Computed values

The reaction [C6H17NSi2]H* + Hf(NMe2)4 → [C6H17NSi2]Hf(NMe2)3* + HNMe2 (Hf(NMe2)4 = tetrakis(dimethylamido)hafnium) at a full inhibitor layer of hexamethyldisilazane (bound by SiMe3(NHSiMe3) → Si2C6H18N* + ½ H2; 2.0 per nm²) on bare W(110) surface (1.48 nm² surface unit cell) was studied in r2SCAN+rVV10, where its reacting H-N distance at the transition state (shorter of two) equals 1.28 Å, its reacting H-N distance at the transition state (longer of two) equals 1.38 Å, its reacting Hf-N distance at the transition state (shorter of two) equals 2.26 Å and its reacting Hf-N distance at the transition state (longer of two) equals 2.48 Å.
Within scalar-relativistic Hartree-Fock, a pair of neutral P and Tl atoms in vacuum (lowest state found, referenced to the free atoms) (remark: not checked against measurements) is found to have an interaction energy (0.25 Å apart) of 11230.4 eV, an interaction energy (0.3 Å apart) of 7209.0 eV, an interaction energy (0.35 Å apart) of 4868.7 eV, an interaction energy (0.4 Å apart) of 3397.9 eV, an interaction energy (0.45 Å apart) of 2420.6 eV and an interaction energy (0.5 Å apart) of 1761.9 eV.
Within LAK + Landauer transport, the MnP-type NiSi(010) / one sheet of h-BN / MnP-type NiSi(010) junction (listed from the bottom up, matched at 3:16:3 surface cells, strained by up to 2%, each crystal's close-packed rows turned from the last one's by 10° then 10°, taking the sheet's zigzag rows) (remark: the same calculation in r2SCAN missed its lab check on sharp joins of pure metals; an idealized interface; a layer is distorted or partly rebuilt; a lower structure may exist) is found to have a specific resistance of 37.2 fΩ m², a mean electron reflection probability of 95.6 % and a Landauer conductance per area of 0.02569 ×10¹⁵ S/m².
Within rev-vdW-DF2 with HSE06 band edges, Ag substituting for W (Ag_W) in 2H-tungsten disulfide (μi = μi(pure element) for every species) (remark: not checked against measurements) is found to have a formation energy with Fermi level in mid gap of 6.15 eV and a most stable charge with Fermi level in mid gap of -1 e.
a pair of neutral In and Pb atoms in vacuum (lowest state found, referenced to the free atoms) was studied in scalar-relativistic PBE0 (remark: not checked against measurements), where its interaction energy (0.9 Å apart) equals 543.9 eV, its interaction energy (1 Å apart) equals 347.6 eV and its interaction energy (1.1 Å apart) equals 224.5 eV.
Ti substituting for Hf (Ti_Hf) in ferroelectric orthorhombic hafnium oxide (net magnetization 1 μB (q = -1), 2 μB (q = -2)) was studied in HISS (remark: such values missed their lab check), where its emission width at 0 K (hole capture at charge -2) equals 0.60 eV.
(Y, Ta) co-doped monoclinic HfO2 (P21/c) with 6.25% Y and 6.25% Ta on the cation sites (εxx = εyy = 0% referred to the polar phase's (001) plane, this phase's own lowest-energy orientation, one SQS realization, Hf28Y2Ta2O64) was studied in r2SCAN+rVV10 (remark: not checked against measurements), where its shortest edge of the pseudocubic cell equals 5.030 Å, its middle edge of the pseudocubic cell equals 5.239 Å and its longest edge of the pseudocubic cell equals 5.249 Å.
Mo substituting for Zn (Mo_Zn) in zinc oxide (ZnO) (optimal growth conditions for doping, Mo at -0.07 eV and Zn at -0.08 eV on a chemical-potential scale where the pure elements are 0) was studied in r2SCAN with HSE06 band edges (remark: not checked against measurements), where its formation energy with Fermi level at valence band top (charge +2) equals -2.82 eV.
the first intermediate in the aqueous cleavage of the Si-O bond of SiF3-OSi(OH)3 (a cluster model of SiO2) by NH2OH (by its O) (3 further explicit waters, etchant at 1 mol/L, associative path; at this point: adduct) was studied in ωB97M-V/SMD//B3LYP-D4, where its Si-O Wiberg bond order (bond to the leaving group) equals 0.69, its intrinsic atomic orbital charge on the central Si equals 2.01 e and its intrinsic atomic orbital charge on the leaving O equals -1.02 e.
Within HSE06 on r2SCAN+rVV10 geometries, a stack of α-In2Se3-type Ga2Se3 (fourfold side up), α-In2Se3-type Ga2Se3 (fourfold side down) and α-In2Se3-type Ga2Se3 (fourfold side down) (bottom to top) in AcBbA BaAcB AbBcA stacking (stacking written from the bottom layer up, anion sites capitalized) (remark: not checked against measurements) is found to have a valence band maximum relative to the vacuum above (at 0.32 of the way from Γ to M) of -6.624 eV, a share of the valence band maximum on layer 1 from the bottom of 0.00 %, a share of the valence band maximum on layer 2 from the bottom of 0.00 %, a share of the valence band maximum on layer 3 from the bottom of 100 %, a conduction band minimum relative to the vacuum above (at Γ) of -6.206 eV and a share of the conduction band minimum on layer 1 from the bottom of 50 %.
Within r²SCAN, interstitial B paired with Si substituting for Cu in cubic copper (Cu) (Fm-3m) (supercell of 108 sites, d_pair = 1.97 Å, no host neighbors in common, CN(B–Cu) = 5) is found to have a shortest B-Cu distance of 1.97 Å.
Within r2SCAN + harmonic transition-state theory, an excess carbon atom in a-Ta4N5 (average over structural realizations, tunnelling omitted) (remark: not checked against measurements; the glass itself settled at a site, which makes this unsure; for H in metallic glasses such barriers are mostly above the measured ones; a learned potential made the glass; may be off by several orders of magnitude) is found to have a log10 of the diffusivity in m²/s (25 °C) of -64.1, a log10 of the diffusivity in m²/s (100 °C) of -52.6 and a log10 of the diffusivity in m²/s (400 °C) of -32.1.
Within harmonic transition-state theory on rev-vdW-DF2, surface decomposition of SiFI2* to SiI2* + F* on the Si termination of tetragonal-phase WSi2(112) (remark: this method missed its lab check on barriers; a pose with a barely broken bond is lower) is found to have a log10 of the backward rate constant in s⁻¹ (300 °C, per site at unit coverages) of 1.7.
The reaction BH3(g) → BH2* + H* (dissociative adsorption) at the two atoms of one dimer (bare Ge and bare Ge) on clean Ge(001)-2×1, strained by +1.5% in its plane (2.64 nm² cell) was studied in transition-state theory on HSE06-D3(BJ)//r2SCAN+rVV10 (remark: r2SCAN+rVV10 missed its lab check on barriers), where its log10 of the rate constant of crossing the barrier in s⁻¹ (from the adsorbed state, 300 °C) equals 11.9, its log10 of the rate constant of crossing the barrier in s⁻¹ (from the adsorbed state, 400 °C) equals 12.1 and its log10 of the rate constant of crossing the barrier in s⁻¹ (from the adsorbed state, 500 °C) equals 12.3.
interstitial H in amorphous In-Zn oxide (In:Zn = 1:3) (153-atom sample no. 3, Fermi level at the conduction band minimum, against ½H2) was studied in HSE06 (relaxed in HSE06) (remark: a learned potential made the glass; the activation energy is too high, to judge by measurements), where its lowest formation energy plus long-range migration barrier (charge +1) equals -0.11 eV.
the gas-phase dissociative ionization e⁻ + SiH2(NMe3) → SiH(NMe3) + H⁺ + 2 e⁻ was studied in B2GP-PLYP-D3(BJ)//ωB97X-D3(BJ) (remark: not checked against measurements), where its thermochemical threshold energy at 0 K equals 16.82 eV.